Calculated properties

1. In2AlAs3 (I-4m2), hole transport: HSE06 + spin-orbit coupling Seebeck coefficient at 300 K and a carrier concentration of 1e+18 cm⁻³ 380 μV K⁻¹, Seebeck coefficient at 300 K and a carrier concentration of 1e+19 cm⁻³ 219 μV K⁻¹, Seebeck coefficient at 300 K and a carrier concentration of 1e+20 cm⁻³ 107 μV K⁻¹, Seebeck coefficient at 300 K and a carrier concentration of 1e+21 cm⁻³ 41 μV K⁻¹
2. YGa2BO6 (C2/c), electrons: HSE06 + spin-orbit coupling Seebeck coefficient at 300 K and a carrier concentration of 1e+18 cm⁻³ -395 μV K⁻¹, Seebeck coefficient at 300 K and a carrier concentration of 1e+19 cm⁻³ -206 μV K⁻¹, Seebeck coefficient at 300 K and a carrier concentration of 1e+20 cm⁻³ -65 μV K⁻¹
3. NaBa4CuO4(CO3)2 (I-42m), holes: HSE06 + spin-orbit coupling Seebeck coefficient at 300 K and a carrier concentration of 1e+18 cm⁻³ 629 μV K⁻¹, Seebeck coefficient at 300 K and a carrier concentration of 1e+19 cm⁻³ 431 μV K⁻¹, Seebeck coefficient at 300 K and a carrier concentration of 1e+20 cm⁻³ 234 μV K⁻¹, Seebeck coefficient at 300 K and a carrier concentration of 1e+21 cm⁻³ 45 μV K⁻¹
4. alpha-BiB3O6 (C2), mobile electrons: HSE06 + spin-orbit coupling Seebeck coefficient at 300 K and a carrier concentration of 1e+18 cm⁻³ -547 μV K⁻¹, Seebeck coefficient at 300 K and a carrier concentration of 1e+19 cm⁻³ -350 μV K⁻¹, Seebeck coefficient at 300 K and a carrier concentration of 1e+20 cm⁻³ -163 μV K⁻¹, Seebeck coefficient at 300 K and a carrier concentration of 1e+21 cm⁻³ -58 μV K⁻¹
5. HgCd3Te4 (P-43m), holes: HSE06 + spin-orbit coupling Seebeck coefficient at 300 K and a carrier concentration of 1e+18 cm⁻³ 452 μV K⁻¹, Seebeck coefficient at 300 K and a carrier concentration of 1e+19 cm⁻³ 259 μV K⁻¹, Seebeck coefficient at 300 K and a carrier concentration of 1e+20 cm⁻³ 98 μV K⁻¹, Seebeck coefficient at 300 K and a carrier concentration of 1e+21 cm⁻³ 28 μV K⁻¹
6. MoO3 (Cmcm), hole transport: r2SCAN + spin-orbit coupling (remark: The undoped crystal's own electrons and holes change the coefficient by 10 μV/K or more up to 10¹⁸ per cm³ at 300 K, up to 10²⁰ at 600 K and up to 10²⁰ at 900 K, and the second set's often at heavier doping and lower temperature too. Those values, of which some even have their sign reversed, hang on the gap, and on giving electrons and holes the same relaxation time. r2SCAN usually makes a gap too narrow. HSE06 gives these bands a gap of 1.10 eV) Seebeck coefficient at 300 K and a carrier concentration of 1e+18 cm⁻³ 565 μV K⁻¹, Seebeck coefficient at 300 K and a carrier concentration of 1e+19 cm⁻³ 478 μV K⁻¹, Seebeck coefficient at 300 K and a carrier concentration of 1e+20 cm⁻³ 280 μV K⁻¹, Seebeck coefficient at 300 K and a carrier concentration of 1e+21 cm⁻³ 90 μV K⁻¹
7. Cs2Li14Pb3O14 (Immm), mobile electrons: HSE06 + spin-orbit coupling Seebeck coefficient at 300 K and a carrier concentration of 1e+18 cm⁻³ -423 μV K⁻¹, Seebeck coefficient at 300 K and a carrier concentration of 1e+19 cm⁻³ -231 μV K⁻¹, Seebeck coefficient at 300 K and a carrier concentration of 1e+20 cm⁻³ -80 μV K⁻¹, Seebeck coefficient at 300 K and a carrier concentration of 1e+21 cm⁻³ -20 μV K⁻¹
8. Er3AlC (Pm-3m), hole transport: r2SCAN + spin-orbit coupling (remark: The undoped crystal's own electrons and holes change the coefficient by 10 μV/K or more up to 10²⁰ per cm³ at 300 K, up to 10²¹ at 600 K and up to 10²¹ at 900 K, and the second set's often at heavier doping and lower temperature too. Those values, of which some even have their sign reversed, hang on the overlap, and on giving electrons and holes the same relaxation time. r2SCAN can close a real gap. In the DFT code and without spin-orbit coupling, HSE06 gives these bands no gap) Seebeck coefficient at 300 K and a carrier concentration of 1e+18 cm⁻³ -34 μV K⁻¹, Seebeck coefficient at 300 K and a carrier concentration of 1e+19 cm⁻³ -32 μV K⁻¹, Seebeck coefficient at 300 K and a carrier concentration of 1e+20 cm⁻³ -15 μV K⁻¹, Seebeck coefficient at 300 K and a carrier concentration of 1e+21 cm⁻³ 49 μV K⁻¹